First-principles data

CaCoRuGe2 [F222], F222 order
functional: SevenNet-0 (machine-learned potential)
shear sound speed (polycrystalline): 2.172 km s⁻¹
elastic Debye temperature θD: 279.5 K

Ag2Cu5 [C2/c]
functional: SevenNet-l3i5 (machine-learned potential)
lowest Γ-point phonon frequency excluding acoustic modes (imaginary reported as negative): 57.65 cm^-1

silver tantalate [C2/m], at 3 GPa
functional: r2SCAN
a-axis lattice constant: 10.21 Å
unit-cell parameter b: 3.790 Å
c-axis length: 6.829 Å
calculated density: 8.653 g/cc
average nearest-neighbour interatomic distance: 1.975 Å
minimum first-shell coordination distance d_min of Ta: 1.828 Å
experiment: AgTaO3 (perovskite type) at ambient pressure: density 9.244 g/cm³ (X-ray cell volume)

Mn5CoSn6 [Immm]
functional: HSE12s
magnetic moment per atom: 1.88 μ_B/atom